First-principles data

Compound & Symmetry & System & Method & Surface energy [J/m^2] \\
\hline
SrHfZn2 (110) surface & P4/mmm, tetragonal & 9.8 Å slab & DFT-PBE & 0.75 \\
PtNiSi2 (110) surface & P4mm, tetragonal & 6.9 Å slab & DFT-r2SCAN & 0.83 \\